First-principles data

VPd$_{3}$ [Pm-3m] / DFT-r2SCAN / electrons per atom (filled shells, V 3d): 3.7 / band centre from the Fermi level (filled shells, V 3d): -1.88 eV / electrons per atom (filled shells, Pd 4d): 9.3 / band centre from the Fermi level (filled shells, Pd 4d): -3.15 eV
Y$_{2}$TaB$_{6}$ [P6/mmm] / DFT-r2SCAN / electrons per atom (filled shells, Y 4d): 2.1 / band centre from the Fermi level (filled shells, Y 4d): -3.45 eV / electrons per atom (filled shells, Ta 5d): 3.7 / band centre from the Fermi level (filled shells, Ta 5d): -2.94 eV / electrons per atom (filled shells, B 2p): 2.4 / band centre from the Fermi level (filled shells, B 2p): -3.98 eV
PdSnSe [Pca21] / DFT-r2SCAN / states at Fermi level with spin-orbit coupling: 0.04 per eV per atom
Pt$_{3}$Ge$_{2}$ [Cmcm] / DFT-r2SCAN / shear modulus: 53.4 GPa / Young's modulus: 146 GPa / Poisson ratio: 0.37 / density: 15 g/cm³ / hydrostatic bulk modulus: 180 GPa / universal anisotropy index: 0.47
CaMg$_{2}$(SO$_{4}$)$_{3}$ [P6$_{3}$/m] / DFT-r2SCAN / electrons per atom (filled shells, S 3p): 1.2 / band centre from the valence band top (filled shells, S 3p): -5.96 eV / electrons per atom (filled shells, O 2p): 5.0 / band centre from the valence band top (filled shells, O 2p): -2.67 eV
K2MnP2S7 [P-1] / r2SCAN+rVV10 / mean Bader basin volume (K): 21.6 Å³ / mean Bader basin volume (Mn): 10.4 Å³ / mean Bader basin volume (P): 10.4 Å³ / mean Bader basin volume (S): 30.7 Å³
Cs$_{3}$CeY$_{2}$S$_{6}$ [C2/m] / r2SCAN+rVV10 / formation energy: -2.2 eV per atom
C$_{7}$H$_{9}$Cl$_{3}$GaN [P-1] / r2SCAN+rVV10 / electrons per atom (filled shells, Ga 4p): 0.9 / band centre from the valence band top (filled shells, Ga 4p): -2.81 eV / electrons per atom (filled shells, C 2p): 2.9 / band centre from the valence band top (filled shells, C 2p): -4.14 eV / electrons per atom (filled shells, Cl 3p): 5.4 / band centre from the valence band top (filled shells, Cl 3p): -1.49 eV
Fe$_{3}$Co$_{4}$ [R-3m] / r2SCAN + spin-orbit coupling / magnetic anisotropy constant: -0.28 MJ/m³ / magnetic anisotropy energy: -0.020 meV per magnetic atom / spin magnetisation: 2.36 T
CaYMg [P4/nmm] / DFT-r2SCAN / mean Bader charge (Ca): 0.93 e / mean Bader charge (Mg): -1.47 e
HfTi$_{2}$InB [P4/mmm] / DFT-r2SCAN / field gradient Vzz (B): 0.12 ×10²¹ V/m² / field gradient's asymmetry (B): 0.35 / quadrupole coupling size (B): 0.116 MHz / highest NQR line (B): 0.059 MHz
C16H22O2 [P-1] / r2SCAN+rVV10 / mean Bader charge (C): 0.05 e / mean Bader charge (H): 0.07 e / mean Bader charge (O): -1.20 e
CoIn$_{4}$ [Im-3m] / DFT-r2SCAN / states at the Fermi level per eV per atom of its element (Co 3d): 0.72 / states at the Fermi level per eV per atom of its element (In 5s): 0.057 / states at the Fermi level per eV per atom of its element (In 5p): 0.34
MgIn8Ga6 [R-3] / DFT-r2SCAN / electrons per atom (filled shells, Ga 4p): 2.2 / band centre from the Fermi level (filled shells, Ga 4p): -2.93 eV
Sr$_{2}$Re$_{6}$S$_{11}$ [R-3c] / DFT-r2SCAN / field gradient Vzz (Sr): -3.99 ×10²¹ V/m² / field gradient's asymmetry (Sr): 0.00 / quadrupole coupling size (Sr): 29.4 MHz / highest NQR line (Sr): 4.90 MHz / field gradient Vzz (Re): 9.60 ×10²¹ V/m² / field gradient's asymmetry (Re): 0.51
Cr(HSeO3)(SeO3)·2H2O [Pc] / r2SCAN+U+rVV10 / field gradient Vzz (Cr): 1.79 ×10²¹ V/m² / field gradient's asymmetry (Cr): 0.27 / quadrupole coupling size (Cr): 6.48 MHz / highest NQR line (Cr): 3.28 MHz
YBi$_{3}$ [Pmm2] / r2SCAN+rVV10 / mean Bader charge (Y): 1.70 e / mean Bader charge (Bi): -0.57 e
(N2H6)(BF4)2 [P-1] / r2SCAN+rVV10 / energy above hull: 51 meV/atom / cohesive energy: 4.34 eV/atom / density: 2.27 g/cm³
ordered Cs$_{0.25}$K$_{0.75}$Br [Cmmm] / r2SCAN+rVV10 / electron effective mass: 0.39 electron masses
NaZnAsO$_{4}$·2H$_{2}$O [P-1] / DFT-r2SCAN / nearest neighbours (H–O): 0.97 Å / nearest neighbours (As–O): 1.67 Å / nearest neighbours (Zn–O): 1.93 Å / nearest neighbours (Na–O): 2.28 Å
MgHgZn$_{2}$Se$_{4}$ [I-42m] / r2SCAN+rVV10 shifted to the HSE06 gap / refractive index at long wavelengths: 2.50 / electronic permittivity: 6.26 / refractive index at 589 nm: 2.83 / birefringence at long wavelengths: 0.000 / birefringence at 589 nm: 0.019 / onset of direct absorption at 1 per μm: 2.02 eV
Y2Pd9Cu [P4/mmm] / DFT-r2SCAN / electrons per atom (filled shells, Y 4d): 2.0 / band centre from the Fermi level (filled shells, Y 4d): -2.89 eV / electrons per atom (filled shells, Pd 4d): 9.3 / band centre from the Fermi level (filled shells, Pd 4d): -2.59 eV / electrons per atom (filled shells, Cu 3d): 9.8 / band centre from the Fermi level (filled shells, Cu 3d): -2.03 eV
BaZrAs$_{2}$ [R-3m] / r2SCAN+rVV10 / wavelength (dip in reflectance): 480 nm / reflectance (dip in reflectance): 27 %
C$_{12}$H$_{30}$O$_{24}$Sm$_{2}$ [P-1] / r2SCAN+rVV10 (remark: 4f levels left out) / gap slope with pressure: 31.6 meV/GPa / calculated gap slope with log volume: -0.63 eV / calculated least direct gap slope with log volume: -0.64 eV / hydrostatic bulk modulus: 20.0 GPa